Computed values

compound; theory; remark; result
AgCd2GaS4(100)/MgSb2O6(001) interface; r2SCAN+rVV10; -; "W_sep 1.50 J m⁻²; shortest nearest-neighbor distance across the interface 2.16 angstrom; interface dipole potential -0.672 eV"
LaScO3(001)/GdScO3(001) interface, lattice match 2; r2SCAN+rVV10; -; "W_sep 3.24 J m⁻²; shortest nearest-neighbor distance across the interface 2.08 angstrom"
SrHfO3(010)/SrSnO3(010) interface; r2SCAN+rVV10; -; "W_sep 3.17 J m⁻²; shortest nearest-neighbor distance across the interface 2.05 angstrom; interface dipole potential -1.91 eV"
NbC(100)/SrHg(110) interface, lattice match 2; r2SCAN+rVV10; -; "W_sep 1.45 J m⁻²; shortest nearest-neighbor distance across the interface 2.51 angstrom; V_CPD 0.757 eV"
Im-3m Fe(110) on Pm-3m ScF3(110); r2SCAN+rVV10; this method failed a lab check: work of separation; W_sep 0.819 J m⁻²
Mo(110)/MnAs(10-10) interface; r2SCAN+rVV10; -; "W_sep 3.07 J m⁻²; shortest nearest-neighbor distance across the interface 2.49 angstrom; V_CPD -0.231 eV"
Fm-3m RbCl(100) on P63/mmc BaNiO3(11-20); r2SCAN+rVV10; -; "W_sep 0.619 J m⁻²; shortest nearest-neighbor distance across the interface 2.72 angstrom; interface dipole potential -0.689 eV"
Pd(110)/TiS3(001) interface; r2SCAN+rVV10; this method failed a lab check: work of separation; W_sep 1.57 J m⁻²
Li2S(110)/orthorhombic CsPbBr3(010) interface; r2SCAN+rVV10; -; "W_sep 0.603 J m⁻²; shortest nearest-neighbor distance across the interface 2.48 angstrom; interface dipole potential -0.513 eV"
R-3c AlF3(01-12) on P42/nmc HfO2(100); r2SCAN+rVV10; -; "W_sep 0.588 J m⁻²; shortest nearest-neighbor distance across the interface 2.18 angstrom; interface dipole potential -0.638 eV"
P63/mmc Co(0001) on P21/m V2O5(001); r2SCAN+rVV10; this method failed a lab check: work of separation; W_sep 1.66 J m⁻²
MgCl2(0001)/ZnCl2(010) interface; r2SCAN+rVV10; -; "W_sep 0.135 J m⁻²; shortest nearest-neighbor distance across the interface 3.39 angstrom; interface dipole potential -0.122 eV"